[ωB97X-D3(BJ)] the reactant complex of the gas-phase silylation RhCl(CO)2 + Si2Cl6 → Rh(SiCl3)(CO)2 + SiCl4, singlet: d(Rh–Cl) for the bond broken by the reaction = 2.32 angstrom, MBO(Rh–Cl) for the bond broken during the reaction = 0.63, d(Si–Si) of the breaking bond = 2.33 angstrom, MBO(Si–Si), bond broken by the reaction = 0.90, r_Rh–Si (bond formed during the reaction) = 3.63 angstrom, Mayer bond order (MBO) of the Rh–Si bond created during the reaction = 0.00
[transition-state theory on r2SCAN+rVV10 with PBEsol's prefactor] one Cu adatom on Cu(100) with substitutional Mn at x = 0.25 in the first atomic layer (remark: not checked against measurements; the added element's arrangement is assumed): per-path rate constant for hopping in the lowest-barrier direction at 25 °C = 92 s⁻¹, per-path rate constant for hopping in the lowest-barrier direction at 100 °C = 13000 s⁻¹, per-path rate constant for hopping in the lowest-barrier direction at 250 °C = 3.4e+06 s⁻¹, per-path rate constant for hopping in the lowest-barrier direction at 400 °C = 7.6e+07 s⁻¹
[DD-r2SCAN] AlN, C_N, spin magnetic moments of 2 and 1 μB in charge states +1 and 0, respectively (remark: such values missed their lab check): relaxation energy in charge state +1, from the equilibrium geometry of charge state 0 = 0.79 eV, dimensionless Huang–Rhys coupling constant S for the defect relaxing in charge state +1 from its charge 0 geometry = 14, ħΩ (charge +1, +1/0 configuration coordinate) = 50 meV, relaxation energy in charge state 0, from the equilibrium geometry of charge state +1 = 0.90 eV, dimensionless Huang–Rhys coupling constant S for the defect relaxing in charge state 0 from its charge +1 geometry = 14, ħΩ (charge 0, +1/0 configuration coordinate) = 57 meV
[scalar-relativistic ωB97M-V] isolated neutral Na–Y diatomic system, lowest electronic state found, relative to the separated-atom limit (remark: not checked against measurements): potential energy of interaction with the atoms 0.5 Å apart = 897.0 eV, potential energy of interaction with the atoms 0.6 Å apart = 513.4 eV, potential energy of interaction with the atoms 0.7 Å apart = 299.9 eV, potential energy of interaction with the atoms 0.8 Å apart = 185.1 eV, potential energy of interaction with the atoms 0.9 Å apart = 121.3 eV, potential energy of interaction with the atoms 1 Å apart = 82.99 eV
[harmonic transition-state theory on optB88-vdW//rev-vdW-DF2] the reaction CHOH* → COH* + H* on Si-terminated IrSi(011) (axes b < a < c) (remark: the same calculation in rev-vdW-DF2 missed its lab check on barriers): log10 kf(200 °C) in s⁻¹ = 1.5, log10 kf(300 °C) in s⁻¹ = 3.6, log10 kf(400 °C) in s⁻¹ = 5.0, log10 kb (s⁻¹ per site, unit coverages) at 300 °C = 4.8
[CCSD(T)//ωB97X-D3(BJ)] gas-phase dissociative electron attachment e⁻ + GaCl2(NMe2) → GaCl(NMe2) + Cl⁻ (remark: not checked against measurements): thermodynamic threshold (T = 0 K) = 0.87 eV
[optB86b-vdW] bilayer H-MoTe2 at 0° twist with one layer sliding from the AbA BcB to the AbA CaC configuration, under a normal load of 0.5 GPa, stacking sequence read from the bottom, uppercase = anion (remark: not checked against measurements): lattice parameter fixed to that of the isolated monolayer = 3.518 angstrom, change in the electrostatic potential step (top vacuum minus bottom vacuum) = 129.0 mV, switchable P_2D (half the absolute change in vertical dipole per area) = 0.571 pC/m, 2D elastic coefficient C11 for an individual layer = 89.4 N/m, 2D elastic coefficient C12 for an individual layer = 19.7 N/m
[transition-state theory on ωB97M-V//r2SCAN+rVV10] a-SiO2 (4.1 OH/nm²), reaction O-H* + Ru(PhEt)(Et-chd) → O-Ru(PhEt)(Et-chd·H)* (Ru(PhEt)(Et-chd) = (1-ethyl-1,4-cyclohexadiene)(ethylbenzene)ruthenium) at a full inhibitor layer of (dimethylamino)trimethylsilane (bound by SiMe3(NMe2) + H* → SiC3H9* + C2H7N; 2.8 per nm²), less one molecule per cell,, 1.45 nm² slab cell, gas phase at 10 Pa (remark: not checked against measurements; an unconfirmed saddle; one patch of a glass that a learned potential made; the product can fall back, so it assumes a further step that takes 1 s; the slab has a lower form; with estimated vibrations): log10 of net reaction events per site per second at 150 °C, disregarding competing reactions = -14.1, log10 of net reaction events per site per second at 250 °C, disregarding competing reactions = -14.6, log10 of net reaction events per site per second at 350 °C, disregarding competing reactions = -14.9
[r²SCAN] amorphous In-Ga-Zn oxide (In:Ga:Zn = 4:2:3), 13 O atoms (those within 4 Å of the defect) at interstitial H (charge -1; as H on metal; nearest metals In at 1.8 Å, In at 2.2 Å, Zn at 2.4 Å, In at 2.5 Å and In at 3.1 Å) (remark: not checked against measurements; a learned potential made the glass; usually not the lowest form at this charge; without the cell's charged background, about 0.2 eV higher per unit of positive charge): average O 1s XPS binding-energy shift (initial-state approximation, referenced to the same atoms without the defect) = -0.14 eV
[ωB97M-V/SMD//B3LYP-D4] splitting of SiF3-OGe(OH)3 (model cluster for the oxide of SiGe) at its Si–O bond with OH⁻ as the etchant in aqueous medium, with 3 extra explicit water molecules and 1 M etchant, via an associative route (remark: this method missed its lab check): electronic energy of INT3 (adduct) relative to the separated reactants = -134.6 kJ mol⁻¹, electronic energy of the exit-channel complex relative to the separated-reactant asymptote = -171.7 kJ mol⁻¹
[r2SCAN+rVV10//rev-vdW-DF2] the reaction SiI2OCH(CH3)2* → CH3CH(CH3)O* + SiI2* on Si-terminated C54-TiSi2(111) (remark: not checked against measurements): ΔEr (each adsorbed species calculated separately) = 0.28 eV
[r2SCAN+rVV10] short-circuited NiSi2(111)/Al0.75Y0.25N(0001)/NiSi2(111) capacitor with a wurtzite film and Si-terminated electrodes, 8 cation planes thick, ordered alloy with zigzag chains of the rarer cation, fluorite-type NiSi2 strained to fit the film, abrupt single-domain model, planes counted from the interface that the polarization points away from (remark: not checked against measurements): average Bader charge of the cations in cation plane 1 = 2.28 e, average Bader charge of the cations in cation plane 2 = 2.28 e, average Bader charge of the cations in cation plane 3 = 2.28 e, average Bader charge of the cations in cation plane 4 = 2.28 e, average Bader charge of the cations in cation plane 5 = 2.28 e, average Bader charge of the cations in cation plane 6 = 2.28 e
[ωB97X-D3(BJ)] gaseous LaOCl, name: chlorooxolanthanum: harmonic wave number ν̃ of vibration 1 of 3 in order of increasing energy = 126 cm-1, harmonic wave number ν̃ of vibration 2 of 3 in order of increasing energy = 316 cm-1, harmonic wave number ν̃ of vibration 3 of 3 in order of increasing energy = 819 cm-1
[transition-state theory on optB88-vdW//r2SCAN+rVV10 (no better than guessing on published processes)] bare Cu(111) versus methylated amorphous SiO2 (a model of SiOCH), with 2.8 Si-CH3 and 1.4 OH per nm², initial uptake of bis(ethylcyclopentadienyl)ruthenium with no inhibitor, precursor at 10 Pa (remark: r2SCAN+rVV10 missed its lab check on sticking probabilities; first steps on ideal surfaces, not a film's selectivity; one patch of a glass that a learned potential made; the limits are for a further step that takes 1 s or no time; the slab may have a lower form; this approach missed its lab check on selectivity; uptake on Cu(111) may be too high; uptake on SiOCH may be too high): lower limit of the common logarithm of the Cu(111)-to-SiOCH uptake-rate ratio at 150 °C = 9.4, lower limit of the common logarithm of the Cu(111)-to-SiOCH uptake-rate ratio at 250 °C = 9.8, lower limit of the common logarithm of the Cu(111)-to-SiOCH uptake-rate ratio at 350 °C = 7.6, upper limit of log10(R_Cu(111)/R_SiOCH) for uptake at 150 °C = 18.1, upper limit of log10(R_Cu(111)/R_SiOCH) for uptake at 250 °C = 13.2, upper limit of log10(R_Cu(111)/R_SiOCH) for uptake at 350 °C = 10.4
[ωB97M-V//r2SCAN+rVV10] β-phase Si3N4(0001) with mixed surface termination, 6.0 NH2 plus 6.0 NH per nm², etch step (*N)SiF3 + PF5(g) → *N(PF4) + SiF4(g) (PF5 breaking the last Si-N back bond; once the site has reacted with 2 HF; the site also has a dative bond), periodic surface cell, 1.50 nm² in area (remark: not checked against measurements; other bonds change too; the reference surface relaxed to a lower form): overall reaction energy, separated reactants to separated products = -0.11 eV
[r2SCAN+rVV10//rev-vdW-DF2] the reaction Mo(CH3C(CH2)(CH3)N)((CH3)3CN)(N(CH3)2)2* → Mo((CH3)3CN)(N(CH3)2)2* + CH3C(CH2)(CH3)N* on Si-terminated Mo3Si(110) (remark: the same calculation in rev-vdW-DF2 missed its lab check): Ea from the adsorbed reactant = 1.44 eV